[r2SCAN meta-GGA] VWRu2Ni4Si10 (space group C2): average distance from W to its 10 nearest neighbors = 2.636 Å, average distance from V to its 10 nearest neighbors = 2.626 Å